DFT results

revPBE predicts that Cs4BrCl3 [Im-3m] (remark: doubtful: it includes the strain energy of another functional's geometry) has an excess enthalpy over a mechanical mixture of Pm-3m CsCl and Pm-3m CsBr of 5.728 meV/atom.